formula & space group & theory & cell volume per atom [A^3/atom] \\
\hline
Rb$_2$Pb$_2$S$_3$ & I2$_1$3 & GGA-PBEsol & 35.9 \\
Y$_4$Pd$_3$Sb$_4$ & P$\bar{4}$3m & GGA-PBE & 25.2 \\